crystal & theory & remark & shortest adatom–Se bond length at the global-minimum site [Å] & z_ad − z_top(clean) at the lowest-energy site [Å] & net atomic charge from Bader analysis at the most stable site [e] & adatom spin moment magnitude (Hirshfeld) at the preferred adsorption site [Bohr magnetons] \\
\hline
isolated W atom on a WSe₂ monolayer under 1.5% in-plane biaxial tensile strain & r²SCAN+rVV10 & the adatom is metastable, as it's lower once it enters or rearranges the surface & 2.56 & 1.62 & 0.43 & 4.25 \\